Formula & Symmetry & Case & Theory & Result \\
\hline
HfTiO4 & P-1 & Ti-on-Hf antisite defect & r2SCAN with HSE06 band edges & zero phonon line (hole capture at charge -1) 4.01 eV \\
chalcopyrite CuInSe2 & - & Se-on-In antisite defect & hybrid DFT (HSE06) & zero phonon line (hole capture at charge -1) 0.49 eV; relaxation energy (hole capture at charge -1) 0.23 eV; mean phonon energy (hole capture at charge -1) 13 meV; classical barrier to nonradiative capture (hole capture at charge -1) 0.07 eV \\